Computed values

## bare Ru(0001), reaction [C4H10O3P]H* + Ru(EtCp)2 → [C4H10O3P]Ru(EtCp)* + EtCpH (Ru(EtCp)2 = bis(ethylcyclopentadienyl)ruthenium) at a full inhibitor layer of butylphosphonic acid (bound by BuPO3H2 → PC4H10O3* + ½ H2; 5.7 per nm²), less one molecule per cell,, 1.57 nm² cell, gas at 10 Pa
transition-state theory on optB88-vdW//r2SCAN+rVV10 results
remark: not checked against measurements; from a constrained structure, not a true saddle; the final products' energy is unknown; the reference layer relaxed to a lower form; with estimated vibrations
log10 of the net rate per site in s⁻¹, ignoring competing reactions (150 °C): -34.6
log10 of the net rate per site in s⁻¹, ignoring competing reactions (250 °C): -28.3
log10 of the net rate per site in s⁻¹, ignoring competing reactions (350 °C): -24.0

## amorphous In-Ga oxide (In:Ga = 2:1), O atom (bonded to 4 In; 2.34 Å from the defect) at interstitial H (charge -1; as a hydroxyl; nearest metals Ga at 2.4 Å, In at 2.6 Å, In at 2.6 Å, Ga at 2.8 Å and In at 2.9 Å)
r²SCAN results
remark: not checked against measurements; a learned potential made the glass; metals trap two of the electrons, and in HSE06 such forms are almost never as stable as charge +1; without the cell's charged background, about 0.2 eV higher per unit of positive charge; with the core hole its sign may differ
initial-state O 1s binding-energy shift (relative to its element's mean in the defect-free film): 0.06 eV
initial-state O 1s binding-energy shift (relative to the same atom without the defect): 0.01 eV